monoclinic ZrO2 [P21/c], Pb on Zr's site, net spin 1 μB at charge -1 and 0 μB at charge -2
functional: r²SCAN
remark: one charge is never the lowest (negative U); such values missed their lab check
full width at half maximum of the emission band at 0 K for electron capture at charge -1: 0.54 eV

InP (indium(III) phosphide) [F-43m], In vacancy at the In-core 30° Shockley partial, Burgers vector 1/6⟨112⟩, line along ⟨110⟩, glide plane (111), core structure: glide set, with its core atoms paired along the line, one defect per 16.7 Å of line
functional: HSE06 on r2SCAN geometries
remark: the same calculation in r2SCAN missed its lab check in Si; the core shifts or is rebuilt, so it depends on the defects' spacing; includes the potential of a charged line, which depends on the cell; a neighbour fills the vacancy at the core or in the bulk
dislocation binding energy for a Fermi level 0.83 eV above the valence band maximum, positive if attractive: 1.92 eV
dislocation binding energy for a Fermi level 1.33 eV above the valence band maximum, positive if attractive: 1.47 eV

TiAl3 (titanium trialuminide) [I4/mmm], He bound to the Ti vacancy, He at a site neighboring 12 Al
functional: r²SCAN
smallest ħω of the three localized He modes in a rigid host lattice: 52 meV
He vibrational energy ħω (middle of three modes, frozen host lattice): 55 meV
highest vibrational mode energy ħω of He (host atoms fixed): 55 meV

gaseous CrOCl3, name: trichlorooxochromium
functional: binary-encounter-Bethe (BEB) theory on G0W0 levels//ωB97X-D3(BJ)
remark: not checked against measurements
maximum total electron ionization cross section σ_max: 14.4 Å²
electron energy at the ionization cross section maximum: 78 eV

MgO (magnesia) [Fm-3m], Ga_Mg–Ga_Mg complex, most favourable atomic arrangement for each defect charge
functional: HSE06
remark: the pair may not be bound; not checked against measurements
minimum eigenvalue of the elastic dipole tensor P(q = -2), electron chemical potential at the VBM (positive for a defect that expands the host): 26.7 eV
elastic dipole P_mid (intermediate eigenvalue, positive for outward expansion of the crystal), charge -2, EF = VBM: 30.4 eV
elastic dipole tensor, max. principal value (q = -2, EF at VBM, > 0 for expansion): 35.9 eV

zinc-blende silicon carbide, Ag_Si defect, 3C polytype, charge -1, spin 1, about C3v symmetry, nucleus: Ag with 4 C at 2.12 to 2.15 Å, part of the defect, 2.15 Å from the atom with the most spin
functional: DD-PBE0 on HSE06 geometries
remark: transition-metal guests' couplings missed their lab check; the orbital term is left out, and may be large
(A∥ − A_iso)/2 for ¹⁰⁷Ag: 10.5 MHz

W [Im-3m], free-standing 4.94 nm thick (110) film, 22 atomic layers, 300 K, current along [001]
functional: r²SCAN
remark: not checked against measurements
width-normalized ballistic conductance at ΔEF = -0.2 eV: 56.1 G₀/nm
width-normalized ballistic conductance at ΔEF = -0.1 eV: 56.4 G₀/nm
width-normalized ballistic conductance at ΔEF = +0.1 eV: 63.0 G₀/nm
width-normalized ballistic conductance at ΔEF = +0.2 eV: 68.2 G₀/nm

TaC(100)-supported Mn_3 cluster (bare support), lowest-energy structure found, unreacted with the surface
functional: PBEsol
remark: the same calculation in r2SCAN+rVV10 missed its lab check; its magnetic state differs between methods
island binding energy per atom with respect to well-separated adatoms (> 0 if bound): 0.66 eV
energy to remove one atom from the cluster as an isolated adatom: 0.88 eV
Eb/n relative to isolated gas-phase atoms (positive = bound): 3.27 eV

clean CuO(111) slab, reaction Cu* + 2 Hacnac(g) → Cu vacancy holding 2 H + Cu(acnac)2(g) (acnac = 4-iminopent-2-en-2-olate) at a top Cu atom (originally bonded to 3 O), 1.39 nm² slab cell
functional: RPBE//r2SCAN+rVV10
remark: r2SCAN+rVV10 missed its lab check on which materials etch; another spin state is close in energy; its electronic state is in doubt; r2SCAN+rVV10 distorts this crystal's cell
ΔE_rxn per atom removed (overall reaction): -0.53 eV

zinc-blende boron arsenide, Sn_B defect, most favourable atomic arrangement for each defect charge
functional: HSE06
remark: a charge isn't stable at this strain; not checked against measurements
Fermi level above EV at which the stable charge state changes between +1 and 0, for a hydrostatic volume change of -1.5%: 1.842 eV
Fermi level above EV at which the stable charge state changes between +1 and 0, for a hydrostatic volume change of +1.5%: 1.867 eV
thermodynamic transition level ε(+1/0) relative to the valence band maximum under -2% biaxial strain in the (001) plane: 1.663 eV
thermodynamic transition level ε(+1/0) relative to the valence band maximum under +2% biaxial strain in the (001) plane: 1.593 eV
(+1/0) charge transition level above the VBM at -1% strain under uniaxial stress along [110]: 1.764 eV
(+1/0) charge transition level above the VBM at +1% strain under uniaxial stress along [110]: 1.777 eV

Ga vacancy near the interface between Al2O3 and Ga-terminated GaAs(001), 9.0 Å into the GaAs from interface 2, the lower cation-terminated (001) face of GaAs against Al2O3, at a site bonded to 4 As
functional: HSE06
remark: one site in one model; a metastable level; the defect moves or rebonds away from this site; not converged with the cell's size; this method missed its lab check
thermodynamic charge-state transition energy (+1/0) from the valence band top of GaAs: 0.91 eV
Ec − E(+1/0), GaAs: 0.34 eV
Et − Ev (+1/0), a-Al2O3: 3.71 eV
trap depth below the conduction band of amorphous Al2O3, +1/0 transition: 1.73 eV
thermodynamic charge-state transition energy (+1/-1) from the valence band top of GaAs: 0.50 eV
thermodynamic charge-state transition energy (0/-1) from the valence band top of GaAs: 0.10 eV

2H-aluminum nitride, Hf_Al–H_i complex, charge 0, atom: N with 4 Al at 1.91 to 1.94 Å, 3.0 Å from the defect
functional: PBEsol ΔSCF on r2SCAN geometries
remark: such values missed their lab check
N 1s core-electron binding energy shift (ΔCEBE) relative to the pristine lattice: 0.29 eV